formula  symmetry  system  method  remark  result
a-GaZnO (Ga:Zn = 2:1)  -  Zn atom (bonded to 4 O; 2.60 Å from the defect) at interstitial H (charge +1; as a hydroxyl; nearest metals Zn at 2.3 Å, Ga at 2.4 Å, Zn at 2.6 Å, Zn at 2.8 Å and Ga at 3.1 Å)  r2SCAN  such values missed their lab check; a learned potential made the glass; the sign means little, as η is near 1  quadrupole coupling C_Q of ⁶⁷Zn 15.9 MHz; field-gradient asymmetry η 0.96
a-In–Ga–Zn–O with cation ratio In:Ga:Zn = 1:2:1  -  Ga atom (bonded to 4 O; to 5 O without the defect; 2.50 Å from the defect) at an O vacancy holding one H (charge +1; as H on metal; the missing O was bonded to 1 In, 2 Ga and 1 Zn; nearest metals Ga at 1.8 Å, In at 2.0 Å, Ga at 2.5 Å, Zn at 2.6 Å and Ga at 3.7 Å)  LAK on r2SCAN geometries  such values missed their lab check; a learned potential made the glass  quadrupole coupling C_Q of ⁷¹Ga -24.1 MHz
ZnGaInO4  P2/m  complex of antisite gallium on the zinc sublattice and an oxygen interstitial (Ga_Zn–O_i), Ga and Zn ordered in rows, charge 0, spin 1/2, about C1 symmetry, nucleus: In with 6 O at 2.15 to 2.23 Å, 3.49 Å from the atom with the most spin  HSE06  this charge is never the stable one; the isotropic part lacks core polarization  isotropic ¹¹⁵In hyperfine coupling a 2.67 MHz; axial ¹¹⁵In hyperfine coupling b (A∥ = a + 2b) 0.35 MHz
cleavage of iodine from surface-bound SiFI, with SiF and I both staying adsorbed, on tetragonal WSi2(112) terminated by silicon  -  -  rev-vdW-DF2  not checked against measurements; the surface itself rearranges  reaction energy (each species adsorbed separately) -0.20 eV
atomic F adsorbed on Ir(111) precovered with 16.5 Si per nm²  -  1.03 nm² cell  r2SCAN+rVV10//rev-vdW-DF2  the same calculation in rev-vdW-DF2 missed its lab check on clean surfaces; the layer has a lower arrangement that the search missed; the layer is metastable  adsorption energy (negative if bound) -5.52 eV; change in adsorption energy from the clean surface (positive if weaker) -2.01 eV
bare C54-TiSi2(001)  -  C atom (in C4F5; bonded to 2 C, and to Ti of the surface) of reacted octafluorocyclobutane (split into F (on Ti), C4F5 (on Ti) and 2 × F (on Si and Ti)), coverage 0.64 per nm²  r2SCAN ΔSCF on r2SCAN+rVV10 geometries  not checked against measurements; the thin slab distorts; the surface is metastable, as it has a lower form; other products may be lower  core-level C 1s binding-energy shift (relative to C bonded to 2 F and 2 C in gaseous C4F8, after adding the adsorbate-free surface's work function) -9.94 eV; initial-state part of the C 1s shift (relative to C bonded to 2 F and 2 C in gaseous C4F8, after adding the adsorbate-free surface's work function) -6.67 eV; final-state (screening) part of the C 1s shift (relative to C bonded to 2 F and 2 C in gaseous C4F8, after adding the adsorbate-free surface's work function) -3.27 eV
clean (-111)-oriented monoclinic HfO2 surface  -  Hf atom (in C9H24HfN3; bonded to 3 N, and to 3 O of the surface) of the adsorbed product of the step Hf(NEtMe)4 → Hf(NEtMe)3* + NEtMe*, coverage 0.76 per nm²  HSE06 ΔSCF on r2SCAN+rVV10 geometries  not checked against measurements; the product may have lower forms; less sure for a transition metal in a compound  core-level Hf 4f7/2 binding-energy shift (relative to Hf bonded to 4 N in gaseous Hf(NEtMe)4) 1.04 eV
an isolated pair of neutral Fe and I atoms  -  lowest electronic state found, spin-unrestricted  scalar-relativistic r2SCAN  -  net number of unpaired spins (1.3 Å apart) 3; net number of unpaired spins (1.4 Å apart) 3; net number of unpaired spins (1.5 Å apart) 3; net number of unpaired spins (1.6 Å apart) 3; net number of unpaired spins (1.8 Å apart) 3; net number of unpaired spins (2 Å apart) 3
amorphous Al2O3 with 7.2 OH per nm²  -  reaction Mo(CO)6 → Mo(CO)5* + CO at a full inhibitor layer of butanoic acid (bound by nPrCOOH + OH* → C4H7O2* + H2O; 4.5 per nm²), less one molecule per cell,, 1.11 nm² cell, gas at 10 Pa  transition-state theory on ωB97M-V//r2SCAN+rVV10  not checked against measurements; an unconfirmed saddle; one patch of a glass that a learned potential made; the reference layer relaxed to a lower form; the slab has a lower form; with estimated vibrations  log10 of the rate constant of the reaction from the adsorbed state in s⁻¹ (250 °C) -7.3
gas-phase reaction e + WF2(OH) → WF(OH) + F⁺ + 2e  -  -  r2SCAN-D4//ωB97X-D3(BJ)  not checked against measurements; a ground state's spin is unsure  thermochemical threshold energy at 0 K 23.33 eV
amorphous SiO2 of low density  -  reaction Si-O + HF → Si-F + H-O of one molecule with one Si-O bond, at one 1.61 Å bond picked for a low transition state, with the attacked Si bonded to 4 O, and the leaving O to 2 Si at an angle of 125° to the bond  transition-state theory on r2SCAN+rVV10  not checked against measurements; the glass is a bond-switching model; the highest of 2 saddles; no tunnelling or back reaction  log10 of the prefactor in s⁻¹ (including the zero-point term, 25 °C) 13.1; log10 of the rate constant in s⁻¹ (once the molecule is beside the bond, 400 °C) 7.3; log10 of the rate per bond in s⁻¹ (in equilibrium with the gas at 1 bar, 400 °C) 2.8; log10 of the prefactor in s⁻¹ (including the zero-point term, 400 °C) 12.2; log10 of the rate constant in s⁻¹ (once the molecule is beside the bond, 900 °C) 9.1; log10 of the rate per bond in s⁻¹ (in equilibrium with the gas at 1 bar, 900 °C) 4.0
gaseous GeF4(NCMe)  -  name: (acetonitrile)tetrafluorogermanium  ωB97X-D3(BJ)  -  Hirshfeld charge on the Ge atom 0.68 e; least positive Hirshfeld charge on one F atom -0.24 e; most positive Hirshfeld charge on one F atom -0.22 e; Hirshfeld charge on the acetonitrile ligand 0.23 e
a-In–Ga–Zn–O with cation ratio In:Ga:Zn = 2:1:1  -  O atom (bonded to 4 In; 2.84 Å from the defect) at an O vacancy (charge 0; the missing O was bonded to 2 In and 2 Zn; nearest metals Zn at 1.6 Å, In at 1.9 Å, In at 2.2 Å, Zn at 2.4 Å and In at 3.5 Å)  r2SCAN  not checked against measurements; a learned potential made the glass; with the core hole its sign may differ  initial-state O 1s binding-energy shift (relative to its element's mean in the defect-free film) 0.24 eV; initial-state O 1s binding-energy shift (relative to the same atom without the defect) 0.26 eV
perovskite SrHfO3 with 1 Ga for Hf and 1 Ta for Hf in 8 formula units  -  lowest arrangement found, stress-free, space group P-1  r2SCAN+rVV10  not checked against measurements  effective coordination number of Hf 6; largest displacement of Hf from its ideal site 0.00 Å; mean bond length of Ta 1.987 Å; shortest bond of Ta 1.974 Å; effective coordination number of Ta 6; largest displacement of Ta from its ideal site 0.00 Å
cyclo[C(CHCH3)CHCHCHCH] adsorbed on Si-terminated CoSi2(111) precovered with 16.1 Si per nm²  -  1.49 nm² cell  optB88-vdW//rev-vdW-DF2  the same calculation in rev-vdW-DF2 missed its lab check on clean surfaces  adsorption energy (negative if bound) -2.08 eV
a-InGaO (In:Ga = 1:1)  -  In atom (bonded to 6 O; 3.48 Å from the defect) at an O vacancy holding one H (charge +1; as H on metal; the missing O was bonded to 1 In and 2 Ga; nearest metals Ga at 1.8 Å, In at 2.0 Å, Ga at 2.7 Å, Ga at 3.0 Å and In at 3.2 Å)  HSE06 on r2SCAN geometries  such values missed their lab check, which had only other elements; a learned potential made the glass  quadrupole coupling C_Q of ¹¹⁵In -284 MHz